harmonic transition-state theory on optB88-vdW//rev-vdW-DF2 gives the reaction WCl* → W* + Cl* on Si-terminated tetragonal WSi2(112) precovered with 4.8 I per nm² (1.24 nm² cell) (remark: the same calculation in rev-vdW-DF2 missed its lab check on clean surfaces' barriers; the saddle has no imaginary mode on a rigid slab; the surface itself rearranges; the layer rearranges into a higher form than its reference, and a lower one may exist) a log₁₀ of the forward rate constant kf (s⁻¹) at 200 °C of 7.9, a log₁₀ of the forward rate constant kf (s⁻¹) at 300 °C of 8.7 and a log₁₀ of the forward rate constant kf (s⁻¹) at 400 °C of 9.2.
LC-ωPBE-D3(BJ)/SMD//B3LYP-D4 predicts that the aqueous cleavage of the Sc-O bond of ScCl2(H2O)-OSc(OH)2(H2O) (a cluster model of Sc2O3) by HF2⁻ (3 further explicit waters, etchant at 1 mol/L, a path on which the metal first binds the new group) (remark: this method missed its lab check; the change with temperature is unreliable; the metal has fewer neighbors than in many solids, so may react far more easily than its film; the metal may hold too few waters; ωB97M-V's barriers on metals are below measured ones; forms with a further bridge, which can be much lower, were left out) has a log10 of the Eyring rate constant per bond (s⁻¹) at 80 °C and 1 M etchant of 5.3.
ωB97M-V//ωB97X-D3(BJ) gives gas-phase Ni(dmap)2 + CH3 ⟶ Ni(CH3N(CH2)CH2CH(CH3)O)(dmap) + CH4 (dmap: 1-dimethylamino-2-propoxide) (remark: this method missed its lab check on activation energies; spin-contaminated) an enthalpy of activation at 298 K (doublet pathway, from separated reactants) of 47.4 kJ/mol.
r2SCAN predicts that a Ga dangling bond (backed by three N) with added NH2 near the interface of Al2SiO5 on GaN(0001) (0.8 Å from the Al2SiO5/Ga-face GaN(0001) interface (interface 1), on the GaN side) (remark: one site in one model; a lower structure may be missing; the passivant also bonds to other atoms; its depth differs with its charge; the same calculation in HSE06 missed its lab check) has a +2/0 trap level above the GaN valence band edge of 0.15 eV.
HSE06 gives an O vacancy holding one H in amorphous Ga-Zn oxide (Ga:Zn = 5:1) (mean over sites, Fermi level at the conduction band minimum, against ½O2 and ½H2) (remark: a learned potential made the glass; not checked against measurements; at some sites another trap is over 1 eV lower) a defect formation energy, q = -1 of 4.27 eV.
r2SCAN gives C on O's site next to a vacancy of O in HfZrO4 (space group Pc) (polar orthorhombic phase, Hf and Zr in alternate (001) planes, charge +3, at a 3-fold site of O, C1 symmetry, local vibrational mode: the only one, mainly a stretch of O-C) (remark: its lab check passed, but had no case like this) a harmonic vibrational frequency of 1018 cm⁻¹, a harmonic frequency with ¹³C substituted for ¹²C at the defect C atom of 993 cm⁻¹ and a harmonic vibrational frequency with ¹⁸O substituted for ¹⁶O at an O site 1.41 Å from the defect C atom of 998 cm⁻¹.
r2SCAN+rVV10 gives one HCl molecule in hydrogenated amorphous silicon carbonitride (SiCN:H) with 21% H (modelled as Si46N32C26H28) (at one cell's bottleneck, in a ring of 10 Si, 6 C and 4 N atoms, centred 1.77 Å from the nearest atom of the undisturbed glass, closest contact H to H 1.42 Å) (remark: not checked against measurements; the glass is a bond-switching model; for the intact gas, which may also react with the glass) a permeation barrier (highest point on the lowest-barrier path through the glass, relative to the free gas) of 0.84 eV and a ZPE correction to the permeation barrier of 0.05 eV.
r2SCAN ΔSCF predicts that an O atom (neighbours Ga at 1.88 Å (which has 4 O), Ga at 1.90 Å (4 O), Ga at 1.95 Å (2 O); 3.16 Å from the defect) at an O vacancy holding one H (charge -1; as H on metal; the missing O was bonded to 3 Ga; nearest metals Ga at 1.5 Å, Ga at 2.1 Å, Ga at 2.4 Å, Ga at 3.7 Å and Ga at 3.8 Å) in a-InGaZnO (In:Ga:Zn = 1:4:1) (remark: not checked against measurements; a learned potential made the glass; metals trap two of the electrons, and in HSE06 such forms are almost never as stable as charge +1; without the cell's charged background, about 0.2 eV higher per unit of positive charge) has a ΔEB(O 1s) with respect to the pristine-film O average of 0.15 eV.
B3LYP-D4/C-PCM gives the cleavage by aqueous HF of the Hf–N bond in a HfF3-NHHf(OH)3 cluster modeling the oxidized surface of hafnium nitride (with 3 extra explicit water molecules and 1 M etchant, route where the new group first attaches to the metal) (remark: this method missed its lab check; the metal has fewer neighbors than in many solids, so may react far more easily than its film; the metal may hold too few waters; ωB97M-V's barriers on metals are below measured ones; forms with a further bridge, which can be much lower, were left out) a free-energy increase ΔG at 25 °C between the two states identified by ωB97M-V as setting the barrier of 60.8 kJ/mol.
TASK on r2SCAN geometries predicts that Zn2SnO4 (P4122) with 25% of the Sn sites occupied by Zr (3.1×10²¹ cm⁻³) (periodic dopants in charge state q = 0, undoped lattice parameters from r2SCAN, w/o SOC) (remark: the same calculation in HSE06 missed its lab check) has a theoretical doping-induced band gap change between the host-like band edges of 0.360 eV.
RPBE gives an fcc Cu bicrystal with Σ9 (221)[1-10] symmetric tilt grain boundaries (tensile loading along the GB normal, 0 K, lateral cell constrained, 40 sites, minimum in-plane width 2.5 Å, GBs 12 Å apart) (remark: not checked against measurements; the boundary gave way in part first, so it may depend much on the loading steps) a change of theoretical tensile strength versus perfect crystal, same pulling direction, smallest cell of -34.7 %.
DD-RSH-CAM predicts that Au on Mg's site in MgZn7Se8 (space group F-43m) (an ordered alloy) (remark: this method missed its lab check on levels) has a zero-phonon line for electron capture in charge state 0 of 2.02 eV, a relaxation energy for electron capture in charge state 0 of 0.24 eV, an average phonon energy ⟨ħω⟩ for electron trapping at a defect of charge 0 of 24 meV, a Huang–Rhys factor (lower bound) for electron capture in the 0 charge state of 9.9, a classical barrier height Eb for radiationless electron capture at defect charge 0 of 3.31 eV and a luminescence band maximum for radiative capture of an electron by the defect with charge 0 of 1.78 eV.